DFT results

crystal & symmetry & case & method & ionization energy [eV] \\
\hline
Ge2 Sb2 Se5 & P-3m1 & 2D sheet, 1-layer & rev-vdW-DF2 & 5.48 \\
Mg2Si & Fm-3m & (110) surface, 8.9 Å film & SCAN & 3.97 \\